Calculated properties

DFT-r2SCAN run on monoclinic hafnium oxide, Ba-for-Hf substitution next to the H interstitial (Ba_Hf–H_i), charge -1, C1 symmetry, local vibrational mode: the highest of 2, mainly a stretch of O-H finished: isotope shift of the harmonic wavenumber (D in place of the defect's H) = -967.6 cm-1, harmonic H/D wavenumber ratio (D in place of the defect's H) = 1.375, isotope shift of the harmonic wavenumber (¹⁸O in place of ¹⁶O at an O 0.97 Å from the defect's H) = -11.2 cm-1
HSE06 ΔSCF on r2SCAN+rVV10 geometries run on hydroxyl-terminated bixbyite In2O3(111) with 3.4 bridging OH groups per square nanometer, C atom (in C3H9Si; bonded to 3 H and Si; one of 3 alike) of the adsorbed product of the step O-H* + SiMe3(NMe2) → O-SiMe3* + HNMe2, at a coverage of 0.56/nm² (remark: its lab check passed, but had no case like this; the product may have lower forms) finished: core-level C 1s binding energy (from the vacuum level of the adsorbate-free surface, calibrated to one measured line) = 288.55 eV
ωB97X-D3(BJ) run on ligand-transfer intermediate in the gas-phase reaction In(CH3)3 + AlH(CH3)2 → InH(CH3)2 + Al(CH3)3, singlet, with both the reactant and the product bonds finished: entropy at 298 K and 1 bar relative to the separated reactants = -182.8 J/(mol K), In-Al distance (additional bond between the two reactants) = 2.75 Å, In-Al Mayer bond order (additional bond between the two reactants) = 0.19, total Hirshfeld charge on the first reactant's atoms = 0.12 e
DFT-HSE06 run on diamond (carbon), N interstitial (N_i), charge 0, spin 1/2, about C2v symmetry, nucleus: C with 1 N at 1.27 Å and 2 C at 1.42 Å, with the most spin finished: isotropic ¹³C hyperfine coupling a = 91.5 MHz, axial ¹³C hyperfine coupling b (A∥ = a + 2b) = 83.2 MHz, net spin on the atom (in its Voronoi cell) = 0.681 electrons, net s spin on the atom (in its PAW sphere) = 0.027 electrons, net p spin on the atom (in its PAW sphere) = 0.444 electrons
DFT-HSE06 run on an N vacancy with added F near the interface of Si3N4 on Si(001), 0.1 Å into the Si from interface 1 (remark: one site in one model; not checked against measurements) finished: binding energy (positive if bound) relative to a free F atom (charge +1 before and after) = 5.42 eV, binding energy (positive if bound) relative to a free F atom (charge 0 before and after) = 5.68 eV, binding energy (positive if bound) relative to a free F atom (Fermi level at the VBM of Si) = 5.46 eV, binding energy (positive if bound) relative to a free F atom (Fermi level at mid-gap of Si) = 5.68 eV, binding energy (positive if bound) relative to a free F atom (Fermi level at the CBM of Si) = 5.36 eV
PBEsol (partly with r2SCAN force constants) + T-matrix and Boltzmann transport run on wurtzite GaN (P63mc), Ta on Ga's site, charge +2, no free-carrier scattering, 1e20 defects/cm³, averaged over directions (remark: the same calculation in r2SCAN missed its lab check on dopants that give free carriers; from a small supercell, whose images affect the defect strongly) finished: lattice thermal conductivity at 300 K (with only the defect's mass change) = 111 W/(m K)
DFT-HSE06 run on niobium and nitrogen co-doped monoclinic ZrO2 (P21/c) with cation-site and anion-site dopant fractions of 3.12% and 1.56% respectively, zero stress, one Zr31NbO63N special quasirandom structure (SQS) (remark: not checked against measurements) finished: computed band gap (counting any defect levels) = 4.67 eV
DFT-HSE06 run on α-silicon nitride (P31c, trigonal), Zr-for-Si substitution (Zr_Si), at the 6c position, 4 × N at ⟨d⟩ = 1.74 Å, Δμ = 0 for every species exchanged, relative to its elemental phase (remark: a hybrid suits this metal reservoir poorly; not checked against measurements) finished: formation energy with Fermi level in mid gap = 0.59 eV, most stable charge with Fermi level in mid gap = 0.00 e, formation energy with Fermi level at valence band top (charge 0) = 0.59 eV, formation energy with Fermi level at valence band top (charge -1) = 5.52 eV, formation energy with Fermi level at valence band top (charge -3) = 16.60 eV, formation energy with Fermi level at valence band top (charge -4) = 22.28 eV